{"compound": "rhombohedral CaNiF6", "space_group": "R-3", "system": "+2.4% biaxial strain in the (11-20) plane", "method": "SCAN", "theoretical energy band gap [eV]": 2.57}
{"compound": "trigonal PbFe2F6", "space_group": "P-31m", "method": "MS-PBEl", "remark": "doubtful: it includes the strain energy of another functional's geometry", "formation energy [eV/atom]": -1.98}
{"compound": "tetragonal Ni8B3C", "space_group": "P422", "system": "-1.2% biaxial strain in the (110) plane", "method": "SevenNet-l3i5 (machine-learned potential)", "cell volume per atom [A^3/atom]": 8.6}
{"compound": "tetragonal B7NP6", "space_group": "I-4m2", "system": "+1.5% biaxial strain in the (001) plane", "method": "r2SCAN-L", "effective mass of electrons [m₀]": 0.36}
{"compound": "rhombohedral Zn2GeO4", "system": "-3% uniaxial strain along [0001]", "lab value": "unstrained Zn2GeO4 (R-3): a = 14.22, c = 9.48 Å; unstrained Zn2GeO4 (hexagonal, R-3): density = 4.82 g/cm³", "method": "HSE06 hybrid DFT", "a [Å]": 14.43, "unit-cell parameter c [Å]": 9.265, "theoretical density [g cm⁻³]": 4.783, "average nearest-neighbor distance [Å]": 1.802, "minimum first-shell distance around Zn [Å]": 1.935, "first-shell Zn bond distance (max.) [Å]": 1.980}
{"compound": "tetragonal Ti2MnCdC", "space_group": "P4/mmm", "method": "r2SCAN meta-GGA", "theoretical energy band gap [eV]": 0.00}
{"compound": "Ru5RhPt2", "space_group": "P3m1", "system": "+2.25% uniaxial strain along [11-20], other dimensions held", "method": "GGA-PBEsol", "near-Fermi-level density of states (DOS, window half-width ≈ 0.2 eV) [states/eV per atom]": 1.042, "strain energy E_s [meV/atom]": 10.74, "axial stress under uniaxial loading (tensile positive) [GPa]": 11.01}
{"compound": "hexagonal TiRuAs", "space_group": "P-62m", "system": "on the lattice of TiFeAs", "method": "DFT-LDA", "near-Fermi-level density of states (DOS, window half-width ≈ 0.2 eV) [states/eV per atom]": 0.695}
{"compound": "cubic Cr3Al", "space_group": "Pm-3n", "method": "WC", "near-Fermi-level density of states (DOS, window half-width ≈ 0.2 eV) [states/eV per atom]": 0.704}
{"compound": "rhombohedral ordered W0.5Mo0.5O3", "space_group": "R3m", "system": "-0.5% biaxial strain in the (0001) plane", "method": "r2SCAN0", "theoretical minimum direct band gap [eV]": 4.348}
{"compound": "tetragonal CuAgAs2N4", "space_group": "I-4", "system": "on the lattice of CuAgP2N4", "method": "HSE06 hybrid DFT", "theoretical energy band gap [eV]": 2.18}
{"compound": "orthorhombic Fe5In", "space_group": "Cmmm", "method": "GGA-PBEsol", "remark": "without LO-TO splitting", "highest phonon wavenumber at q = 0 (without LO–TO splitting) [1/cm]": 325}